Computed values

Compound; Symmetry; System; Theory; Result
Cu2SiS3; Fdd2; (010) surface, 16.5 Å film; HSE12s; electron affinity 4.00 eV
GeSb4Se7; P-3m1; Br substituting for Se (site 3 of 4), 1 in 28; r2SCAN+rVV10; "calculated widest gap near the Fermi level 0.226 eV; calculated gap between filled and empty levels 0.000 eV"
HfSbSe₄; No. 12; -; rVV10; density of states within about 0.4 eV of the Fermi level 0.441 states/eV per atom
Ga₂CaAsPO₇; No. 146; -; HSE06 hybrid DFT; "density 3.640 g/cm³; mean distance to the nearest neighbour 1.777 Å; lattice constant a 5.119 Å; lattice constant c 23.96 Å; mean distance from As to its 3 nearest neighbours 1.788 Å; mean distance from P to its 3 nearest neighbours 1.629 Å"
BeTlCl3; C2/m; (001) surface, 10.5 Å film; DFT (PBEsol); electron affinity 2.86 eV
SnSi3S6; R3; -; rev-vdW-DF2; formation energy -0.44 eV per atom
Pd₂MoGe₃; No. 26; Mo(Pd)× (5-fold site), simulation box of 24 atoms; r2SCAN meta-GGA; density of states within about 0.4 eV of the Fermi level 0.395 states/eV per atom
VTaMgO₆; No. 8; -; PET-OMAD-S (machine-learned potential); volume 11.6 Å³ per atom
Mg2ZnSi; Amm2; -; DFT (PBEsol); "transverse speed of sound in a polycrystal 3.214 km/s; elastic Debye temperature 402.3 K"
La₂SbSe; No. 166; (11-20) surface, thickness t = 6.6 Å; r2SCAN meta-GGA; work function 3.09 eV
Cu₂CaP₂; No. 139; As(P), 1-in-18 replacement; DFT-LDA; density of states within about 0.4 eV of the Fermi level 0.288 states/eV per atom
ErSeO₃Cl; No. 62; (010) surface, thickness t = 6.9 Å; HSE06 hybrid DFT; net magnetic moment 0.50 μB per atom